Simulation summary

| compound | symmetry | method | remark | mixing energy relative to In5As3S3 and In5As3O3 in the Pmm2 structure [meV per atom] |
|---|---|---|---|---|
| As3 In5 O1 S2 | Pmm2 | r²SCAN | doubtful: the cell and its end members may not have kept one structure | -8.284 |